Calculated properties

DD-PBE0 gives N on O's site in amorphous InGaZnO4 of low density (4.75 g/cm³) (at an O site originally bonded to In at 2.11 Å, In at 2.14 Å, In at 2.26 Å) (remark: a learned potential made the glass; not checked against measurements, and a related check on crystals missed; one site in one model) a reaction energy Er for occupying the vacant O site from ½N2 (charge state going from 0 to -1, electron chemical potential at the CBM, negative if downhill) of 0.40 eV and a reaction energy Er for occupying the vacant O site from ½N2 (charge state going from +2 to -1, electron chemical potential at the CBM, negative if downhill) of -1.92 eV.

r2SCAN with HSE06 band edges gives H on C's site in 3C-SiC (space group F-43m) (remark: an unsure finite-size correction) a ZPL position for electron capture by a center of charge +3 of 1.28 eV, a relaxation energy for electron capture in charge state +3 of 0.59 eV, a mean phonon energy ħω for electron capture at q = +3 of 49 meV, a lower limit on the Huang–Rhys factor for electron capture by a center of charge +3 of 11.9, a classical energy barrier to non-radiative electron capture by the defect in charge state +3 of 0.20 eV and a spectral width of the emission at T = 300 K (e⁻ capture, initial q = +3) of 0.47 eV.

rev-vdW-DF2//r2SCAN+rVV10 predicts that the reaction BH3 → BH2* + H* (dissociative adsorption) on bare Ir(111) (1.02 nm² cell) (remark: not checked against measurements) has an energy of adsorption before reaction, with negative values for bound states of -2.54 eV.

PBEsol predicts that Ge incorporated on the Sb sublattice in zinc-blende GaSb (defect charge of -1) has a Ge-Ga bond length (4 nearest Ga atoms) of 2.46 Å.